{"compound": "HfO2(-111) (monoclinic, hydroxylated, 2.3 terminal OH nm⁻² + 2.3 bridging OH nm⁻²)", "system": "surface Hf atom (bonded to 6 O, and to O of the adsorbate; 1.9 Å below the adsorbate-free surface's top heavy atom; one of 2 alike) beside intact adsorbed MeSO3H, coverage 0.76 × 10¹⁴ cm⁻²", "method": "r2SCAN ΔSCF on r2SCAN+rVV10 geometries", "remark": "its lab check passed, but had no case like this; its calibration, in a metal, may not carry over; at best metastable, as a reacted form is lower; less sure for a transition metal in a compound", "BE(Hf 4f7/2) relative to E_vac of the surface prior to adsorption (single-line experimental calibration) [eV]": 21.55}